Calculated properties

1. formation of Mo(NH)Cl₂* and O* from MoO(NH)Cl₂* on the Mo/N-terminated β-Mo₂N(001) slab: harmonic transition-state theory on r2SCAN+rVV10//rev-vdW-DF2 (remark: the same calculation in rev-vdW-DF2 missed its lab check on barriers; the program warned about an electronic state) log10 of the forward rate constant in s⁻¹ (200 °C) -5.6, log10 of the forward rate constant in s⁻¹ (300 °C) -2.2, log10 of the forward rate constant in s⁻¹ (400 °C) 0.2, log10 of the backward rate constant in s⁻¹ (300 °C, per site at unit coverages) 5.6
2. Li₂AgSn in No. 216, monocrystalline with (111) top facet, current flow along [101̄], zero surface specularity: r2SCAN + a Boltzmann size-effect model (remark: not checked against measurements; its bulk resistivity comes from a calculation that missed its lab check) square-wire resistivity at 295 K (5 nm wide) 34.1 μΩ cm, square-wire resistivity at 295 K (10 nm wide) 21.4 μΩ cm, square-wire resistivity at 295 K (20 nm wide) 14.9 μΩ cm
3. monoclinic Ga₂O₃, interstitial C atom (Cᵢ), charge +4, Cs symmetry, local vibrational mode: the 2nd highest of 4 found about its light atoms: r2SCAN (remark: further local modes may be missing) share of the mode's kinetic energy (on the defect's C) 0.72, share of the mode's kinetic energy (on an O 1.30 Å from the defect's C) 0.14, share of the mode's kinetic energy (on an O 1.29 Å from the defect's C) 0.13
4. Pbcn-phase HfO₂ supercell with 3.12 Y and 3.12 Sc substituents per 100 cation sites and 1.56 charge-compensating vacancies per 100 O sites, unstressed, disorder represented by a single Hf₃₀YScO₆₃ quasirandom cell: HSE06 on r2SCAN+rVV10 geometries (remark: not checked against measurements) calculated band gap (counting any defect levels) 5.45 eV
5. α-Al2O3 in R-3c, interstitial C, charge +3, spin 1/2, about C1 symmetry, nucleus: O with 4 Al at 1.85 to 2.01 Å, 2.49 Å from the atom with the most spin: HSE06 (remark: a lower, rearranged state exists) principal ¹⁷O hyperfine value (smallest in size) -8.91 MHz, principal ¹⁷O hyperfine value (middle in size) -8.92 MHz, principal ¹⁷O hyperfine value (largest in size) -26.6 MHz, core-polarization part of the isotropic ¹⁷O hyperfine coupling 4.27 MHz
6. a-InGaZnO₄ model prepared by cooling at 270 K/ps, O atom (bonded to 1 In and 3 Zn; 2.95 Å from the defect) at an O vacancy holding one H (charge -1; as H on metal; the missing O was bonded to 1 In, 1 Ga and 2 Zn; nearest metals Ga at 1.9 Å, In at 2.2 Å, Zn at 2.2 Å, Zn at 2.7 Å and Zn at 3.6 Å): r2SCAN (remark: not checked against measurements; a learned potential made the glass; it may ionize in a larger cell; metals trap two of the electrons, and in HSE06 such forms are almost never as stable as charge +1; without the cell's charged background, about 0.2 eV higher per unit of positive charge; with the core hole its sign may differ) initial-state O 1s binding-energy shift (relative to its element's mean in the defect-free film) 0.32 eV, initial-state O 1s binding-energy shift (relative to the same atom without the defect) 0.24 eV
7. Cu at the Σ17 (530)[001] symmetric tilt grain boundary in bcc Mo, most stable interstitial site, one solute atom per 0.87 nm²: r2SCAN (remark: this method missed its lab check) segregation energy from a substitutional site in bulk Mo (negative if bound) -0.29 eV
8. free-standing brookite TiO₂ nanosheet with (010) faces and 8 cation layers, indexing cell: 9.2 × 5.4 × 5.1 Å, adsorbates: none: PBEsol on r2SCAN+rVV10 geometries (remark: not checked against measurements) surface energy (mean of both faces) 0.95 J/m2, magnitude of the difference between its faces' vacuum levels 0.01 eV
9. an isolated pair of neutral H and C atoms, lowest electronic state found, head-on collision, by centre-of-mass energy: scalar-relativistic CCSD(T) (remark: not checked against measurements) distance of closest approach (at 1 eV) 0.745 Å, distance of closest approach (at 3 eV) 0.698 Å, distance of closest approach (at 10 eV) 0.594 Å, distance of closest approach (at 30 eV) 0.456 Å, distance of closest approach (at 100 eV) 0.2848 Å, distance of closest approach (at 300 eV) 0.1495 Å
10. the hcp Ru(0001) / about 7 Å of melt-quenched RuO2 / hcp Ru(0001) junction, the lowest in energy of 3 small samples, listed from the bottom up, close-packed rows parallel: LDA + Landauer transport (remark: the same calculation in r2SCAN missed its lab check on sharp joins of pure metals; a learned potential made the glass; the film has reacted with the leads; its magnetic state is unsure) specific resistance of one spin channel alone (spin up) 4.70 fΩ m², specific resistance of one spin channel alone (spin down) 4.70 fΩ m²
11. rock salt-type GaN:Zn,Zr (12.5% Zn, 12.5% Zr, relative to all cations), unstressed, disorder represented by a single Ga₃₆Zn₆Zr₆N₄₈ quasirandom cell: LDA (remark: not checked against measurements) lattice constant a 4.256 Å
12. β-Si3N4(0001) with 6.0 NH2 and 6.0 NH per nm², surface N atom (bonded to 2 H and Si, and to Ti of the adsorbate; donating an H bond to N; 0.1 Å above the adsorbate-free surface's top heavy atom) beside intact adsorbed Ti(OiPr)4, coverage 0.67 per nm²: PBEsol ΔSCF on r2SCAN+rVV10 geometries (remark: its lab check passed, but had no case like this) core-level N 1s binding energy (from the vacuum level of the adsorbate-free surface, calibrated to one measured line) 402.22 eV, core-level N 1s binding-energy shift (relative to the substrate's own line) 1.67 eV
13. an extra Bi atom in amorphous SiO2, charge -1, Fermi level at mid-gap, mean over cells' lowest sites: r2SCAN+rVV10 on r2SCAN geometries (remark: not checked against measurements; a learned potential made the glass) solution energy (against bulk Bi) 4.46 eV, solution energy (against a free Bi atom) 1.92 eV
14. amorphous SiO2 with 4.1 OH per nm², MoOCl4 adsorbed on a full inhibitor layer of butylphosphonic acid (bound by BuPO3H2 + OH* → PC4H10O3* + H2O; 3.4 per nm²), less one molecule per cell,, 1.45 nm² cell: HSE06-D3(BJ)//r2SCAN+rVV10 (remark: not checked against measurements; one patch of a glass that a learned potential made; the slab has a lower form) molecular adsorption energy (negative if bound) -1.48 eV
15. zinc-blende SiGe, Si interstitial (Siᵢ), ordered alloy, total magnetic moment 0 μB for q = +2 and 1 μB for q = +1: DD-r2SCAN (remark: it has rearranged away from the named sites; one charge is never the lowest (negative U); one vibration describes it poorly; such barriers missed their lab check, and real ones can be far lower) classical capture barrier from the configuration-coordinate curves (hole capture at charge +1) 0.02 eV
16. surface-bound I atom on Si-terminated Mo₃Si(110): detailed balance with unit sticking on rev-vdW-DF2 (remark: this method missed its lab check on binding energies) log10 of the desorption rate constant in s⁻¹ (200 °C) -13.0, log10 of the desorption rate constant in s⁻¹ (300 °C) -8.3, log10 of the desorption rate constant in s⁻¹ (400 °C) -5.0